DFT results

According to r2SCAN+rVV10, RhGeTe3 (space group R-3) has a minimum Ge–Ge interatomic distance of 2.38 angstrom, a shortest Ge–Te distance of 2.61 angstrom and a shortest Rh–Te distance of 2.68 angstrom. At the r²SCAN level, hexagonal ordered Hf<sub>0.75</sub>Zr<sub>0.25</sub>N (space group P6<sub>3</sub>/mmc, hexagonal) shows a shortest Hf–N distance of 2.23 angstrom and a shortest Zr–N distance of 2.34 angstrom. According to r²SCAN, chalcopyrite AlCuS<sub>2</sub> (space group I-42d, tetragonal) has a shortest Al–S distance of 2.26 angstrom and a shortest Cu–S distance of 2.31 angstrom. At the r2SCAN+rVV10 level, Na2TeCl6 (space group R-3) shows a shortest Te–Cl distance of 2.56 angstrom and a shortest Na–Cl distance of 2.78 angstrom. At the r²SCAN level, trigonal CsMo<sub>2</sub>O<sub>8</sub>Sc (space group P-3m1, trigonal) shows a shortest Mo–O distance of 1.72 angstrom, a shortest Sc–O distance of 2.09 angstrom and a shortest Cs–O distance of 3.27 angstrom. At the r²SCAN level, orthorhombic C<sub>4</sub>TaTi<sub>3</sub> (space group Cmmm, orthorhombic) shows a shortest Ti–C distance of 2.17 angstrom and a shortest Ta–C distance of 2.19 angstrom. According to r²SCAN, La2Mn3Cu9P7 (space group P-6) has a shortest Cu–P distance of 2.32 angstrom, a shortest Mn–P distance of 2.47 angstrom and a shortest La–P distance of 3.00 angstrom. At the r2SCAN+U level, tetragonal Ca<sub>2</sub>NiO<sub>4</sub> (space group I4/mmm, tetragonal) shows a shortest Ni–O distance of 1.86 angstrom and a shortest Ca–O distance of 2.28 angstrom. At the r²SCAN level, tetragonal MgN<sub>2</sub>Zr (space group I4<sub>1</sub>/amd, tetragonal) shows a shortest Zr–N distance of 2.21 angstrom and a shortest Mg–N distance of 2.23 angstrom. At the r2SCAN+rVV10 level, orthorhombic B<sub>2</sub>H<sub>14</sub>N<sub>2</sub>Ra (space group Pnc2, orthorhombic) shows a shortest N–H distance of 1.02 angstrom, a shortest B–H distance of 1.22 angstrom and a shortest Ra–H distance of 2.84 angstrom. At the r2SCAN+rVV10 level, 2H-MoTe<sub>2</sub> (space group P6<sub>3</sub>/mmc, hexagonal) shows a shortest Mo–Te distance of 2.72 angstrom. At the r²SCAN level, wurtz-stannite Ag<sub>2</sub>CdS<sub>4</sub>Si shows a shortest Si–S distance of 2.13 angstrom, a shortest Ag–S distance of 2.52 angstrom and a shortest Cd–S distance of 2.53 angstrom. At the r2SCAN+rVV10 level, monoclinic MnSe<sub>6</sub>Ti<sub>2</sub> (space group C2/m, monoclinic) shows a shortest Mn–Se distance of 2.49 angstrom and a shortest Ti–Se distance of 2.54 angstrom. At the r2SCAN+rVV10 level, rhombohedral Bi<sub>6</sub>O<sub>12</sub>Te (space group R-3, rhombohedral) shows a shortest Te–O distance of 1.94 angstrom and a shortest Bi–O distance of 2.17 angstrom. According to r²SCAN, tetragonal Ni<sub>2</sub>O<sub>5</sub>P (space group I4<sub>1</sub>/amd, tetragonal) has a shortest P–O distance of 1.53 angstrom and a shortest Ni–O distance of 1.98 angstrom. According to r2SCAN+rVV10, sulvanite Cu<sub>3</sub>NbTe<sub>4</sub> (space group P-43m, cubic) has a shortest Cu–Te distance of 2.59 angstrom and a shortest Nb–Te distance of 2.65 angstrom. According to r2SCAN+rVV10, triclinic F<sub>4</sub>In<sub>2</sub>Np (space group P-1, triclinic) has a shortest In–F distance of 2.23 angstrom and a shortest Np–F distance of 2.24 angstrom. At the r²SCAN level, triclinic CuO<sub>4</sub>W shows a shortest W–O distance of 1.77 angstrom and a shortest Cu–O distance of 1.93 angstrom. At the r²SCAN level, cubic Al<sub>2</sub>Np (space group Fd-3m, cubic) shows a minimum Al–Al interatomic distance of 2.78 angstrom and a shortest Np–Al distance of 3.26 angstrom. At the r²SCAN level, In6S7 (space group P21/m) shows a shortest In–S distance of 2.53 angstrom. According to r²SCAN, orthorhombic SSc<sub>3</sub>Se<sub>2</sub> (space group Immm, orthorhombic) has a shortest Sc–S distance of 2.53 angstrom and a shortest Sc–Se distance of 2.69 angstrom. At the r²SCAN level, MnP-type ZrTe (space group Pnma) shows a shortest Zr–Te distance of 2.88 angstrom. At the r²SCAN level, Pr3Pd6Sb5 (space group Pmmn) shows a shortest Pd–Sb distance of 2.63 angstrom, a minimum Pd–Pd interatomic distance of 2.77 angstrom and a shortest Pr–Sb distance of 3.32 angstrom. At the r²SCAN level, cubic Bi<sub>12</sub>NiO<sub>20</sub> (space group I23, cubic) shows a shortest Ni–O distance of 1.81 angstrom and a shortest Bi–O distance of 2.08 angstrom.